At the RPBE//rev-vdW-DF2 level, the reaction MoH2Cp2* + O* → MoH2(Cp)* + cyclo[CH(O)CHCHCHCH]* on Mo(110) precovered with 11.4 O per nm² (slab cell with a surface area of 1.75 nm²) (remark: an adsorbate's ring lies on the surface, and has nearly left its metal; the layer rearranges into a lower form than its reference; the layer has a lower arrangement that the search missed; the barrier may be far too high, as the path may not begin at the reactant's lowest pose; the barrier may be too low, as DFT didn't follow the whole path; DFT didn't follow the whole path) shows an activation energy relative to the separately adsorbed reactants of 1.82 eV.
At the RPBE//rev-vdW-DF2 level, NH(ads) + O(ads) → OH(ads) + N(ads) on Al/Ru-terminated RuAl(110) shows an activation energy relative to the separately adsorbed reactants of 1.35 eV.
At the RPBE//rev-vdW-DF2 level, the reaction CuI* + Al* → AlI* + Cu* on Al-terminated θ-CuAl2(001) precovered with 15.7 Al per nm² (1.46 nm² cell) (remark: the surface itself rearranges; it may split as it lands; the barrier may be too low, as DFT didn't follow the whole path; DFT didn't follow the whole path) shows an activation energy relative to the separately adsorbed reactants of 0.51 eV.
According to rev-vdW-DF2, MoI₄* + SiI₃* → MoI₃* + SiI₄* on Mo₅Si₃(110) (Si termination) (remark: this method missed its lab check; close to its periodic image, so may depend on the cell's size; the saddle is only one stage's, and another may be higher; a much lower path may exist; DFT didn't follow the whole path) has an activation energy relative to the separately adsorbed reactants of 2.24 eV.
According to r2SCAN+rVV10//rev-vdW-DF2, the reaction Ni(tmeda)(C2H5)Cl* + H* → Ni(tmeda)Cl* + C2H6* on Al-terminated NiAl(100) (tmeda: tetramethylethylenediamine) (remark: the same calculation in rev-vdW-DF2 missed its lab check; a bond is so stretched that an adsorbate may be little more than its pieces; a pose with a barely broken bond is lower; an earlier saddle may be higher; the top lies below the separated reactants or products) has an activation energy relative to the separately adsorbed reactants of -0.28 eV.
According to rev-vdW-DF2, the surface reaction Rh(CH₂CHCH₂)₃(ads) + O(ads) → Rh(CH₂CHCH₂)₂(ads) + CH₂CH(CH₂)O(ads) on Rh(211) bearing 7.9 preadsorbed O per nm² (slab cell with a surface area of 1.78 nm²) (remark: this method missed its lab check on clean surfaces' barriers; the layer rearranges into a higher form than its reference, and a lower one may exist; the barrier may be far too high, as the path may not begin at the reactant's lowest pose; the surface itself rearranges; only an estimate, as no saddle converged) has an activation energy relative to the separately adsorbed reactants of 2.35 eV.
At the optB88-vdW//rev-vdW-DF2 level, the surface step NH₃* + Cl* → NH₂* + HCl* on the Si/Ti-terminated (131) surface of C54 TiSi₂, indexed with a < b < c (remark: the same calculation in rev-vdW-DF2 missed its lab check; freeing the products takes more than this barrier; a reactant or product has no intact minimum) shows an activation energy relative to the separately adsorbed reactants of 2.22 eV.
At the rev-vdW-DF2 level, cyclo[C(O)CH₂CH₂CHCHCH₂CH₂CH]* + O* → cyclo[C(O)CH₂CH₂CCHCH₂CH₂CH]* + OH* on Pt(111) (remark: this method missed its lab check) shows an activation energy relative to the separately adsorbed reactants of 1.10 eV.
At the r2SCAN+rVV10//rev-vdW-DF2 level, the reaction Ta(N(CH3)2)5* + H* → Ta(N(CH3)2)4* + HN(CH3)2* on N-terminated ε-TaN(10-11) (remark: the same calculation in rev-vdW-DF2 missed its lab check; the barrier may be far too high, as the path may not begin at the reactant's lowest pose; only an estimate, as no saddle converged) shows an activation energy relative to the separately adsorbed reactants of 1.90 eV.
According to r2SCAN+rVV10//rev-vdW-DF2, the elementary step CHCHCHCHCHCH* + O* → CHCHCHCHCCH* + OH* on W(110) (remark: the same calculation in rev-vdW-DF2 missed its lab check) has an activation energy relative to the separately adsorbed reactants of 1.68 eV.
According to optB88-vdW//rev-vdW-DF2, the reaction Ir(CH2CHCH2)(CO)3* + O* → Ir(CH2CHCH)(CO)3* + OH* on Ir(111) precovered with 7.4 O per nm² (1.61 nm² cell) (remark: the same calculation in rev-vdW-DF2 missed its lab check on clean surfaces' barriers; a ligand is bound by another atom than usual; an adsorbed state may be short-lived; the barrier may be far too high, as the path may not begin at the reactant's lowest pose) has an activation energy relative to the separately adsorbed reactants of 1.63 eV.
At the r2SCAN+rVV10//rev-vdW-DF2 level, Al(CH₃)₂Cl* + ZrCl₄* → Al(CH₃)₂Cl₂* + ZrCl₃* over Al-terminated ZrAl₃(110) in the D0_23 structure (remark: the same calculation in rev-vdW-DF2 missed its lab check; the saddle is only one stage's, and another may be higher; DFT didn't follow the whole path) shows an activation energy relative to the separately adsorbed reactants of 1.45 eV.
According to optB88-vdW//rev-vdW-DF2, the elementary step NiHCl(ads) + H(ads) → NiCl(ads) + H₂(ads) on the Al-terminated (101̄1) surface of Ni₂Al₃ (remark: the same calculation in rev-vdW-DF2 missed its lab check; the saddle is only one stage's, and another may be higher; DFT didn't follow the whole path) has an activation energy relative to the separately adsorbed reactants of 0.92 eV.
At the rev-vdW-DF2 level, the reaction H2O* + O* → 2 OH* on Si-terminated NbSi2(10-12) precovered with 13.7 O per nm² (slab cell with a surface area of 1.53 nm²) (remark: this method missed its lab check on clean surfaces' barriers; the surface itself rearranges; the layer rearranges into a lower form than its reference; the layer rearranges into a higher form than its reference, and a lower one may exist; the layer has a lower arrangement that the search missed; may include a further rebuilding of the surface; the barrier may be too low, as DFT didn't follow the whole path) shows an activation energy relative to the separately adsorbed reactants of 0.04 eV.
According to optB88-vdW//rev-vdW-DF2, the reaction TiCp2* + H* → Ti(Cp)* + CpH* on Si/Ti-terminated Ti5Si3(0001) (remark: the same calculation in rev-vdW-DF2 missed its lab check; the program warned about an electronic state; the saddle is only one stage's, and another may be higher; a much lower path may exist; DFT didn't follow the whole path) has an activation energy relative to the separately adsorbed reactants of 2.20 eV.
According to r2SCAN+rVV10//rev-vdW-DF2, the reaction of adsorbed HI with adsorbed Cl to give adsorbed HCl and adsorbed I on Ru(0001) pre-covered with 5.9 Cl atoms per nm² (slab cell with a surface area of 1.02 nm²) (remark: the same calculation in rev-vdW-DF2 missed its lab check on clean surfaces' barriers; the barrier may be too low, as DFT didn't follow the whole path; DFT didn't follow the whole path) has an activation energy relative to the separately adsorbed reactants of 0.65 eV and a reverse activation energy relative to the separately adsorbed products of 1.21 eV.